DFT results

[DFT-PBE] CuAu-ordered In₀.₅Ga₀.₅Sb (space group P4̄m2): formation energy from the elements = -0.1 eV/atom
[DFT-PBEsol] Ti2PdZn (space group P4/mmm): formation energy from the elements = -0.4 eV/atom
[DFT-PBE] CrFeCN (space group P-6m2), 3 + 3 superlattice: formation energy from the elements = 0.1 eV/atom
[DFT-r2SCAN] LiAgF₂ (space group P6₃/mmc) (remark: doubtful: it includes the strain energy of another functional's geometry): formation energy from the elements = -2.1 eV/atom
[DFT-PBE] FeCoNi (space group I4mm) (remark: doubtful: it includes the strain energy of another functional's geometry): formation energy from the elements = 0.0 eV/atom
[DFT-PBEsol] Al₂LaYO₆ (space group R32), 1 + 1 superlattice: formation energy from the elements = -3.4 eV/atom
[DFT-PBE] TiPdCdZn (space group Pmm2) (remark: doubtful: it includes the strain energy of another functional's geometry): formation energy from the elements = -0.2 eV/atom
[DFT-PBEsol] TiTaRu2 (space group P4/mmm): formation energy from the elements = -0.5 eV/atom